Crystal	Case	Functional	Remark	Isotropic ¹H HFCC a<sub>iso</sub> [MHz]	T(¹H) (A∥ = A<sub>iso</sub> + 2T) [MHz]	∫(ρ↑ − ρ↓) dV over the atom's Voronoi cell [electrons]
cubic BN	complex formed by a vacant boron site and an interstitial hydrogen atom, charge +1, spin 3/2, about C3v symmetry, nucleus: H with 1 N at 1.03 Å, part of the defect, 2.04 Å from the atom with the most spin	r2SCAN on HSE06 geometries	a state with opposed spins is lower; not HSE06's ground state	-0.57	3.39	0.061
4H-SiC	complex formed by a vanadium-for-silicon substitution and an interstitial hydrogen atom, 4H polytype, charge -2, spin 1, on the quasi-cubic site of Si, about Cs symmetry, nucleus: H with 1 V at 1.70 Å and 3 Si at 1.86 to 1.87 Å, part of the defect, 1.7 Å from the atom with the most spin	PBEsol on HSE06 geometries	-	-15.9	12.3	0.063